HSE06 hybrid DFT predicts that ordered Zr0.25Hf0.75O2 in Pmm2, no. 25 has a calculated band gap of 6.1 eV.
DFT (PBEsol) gives Fe2MnNi9 in P-3m1, no. 164 (+0.75% biaxial strain in the (0001) plane) a net magnetic moment of 1.2 μB/atom.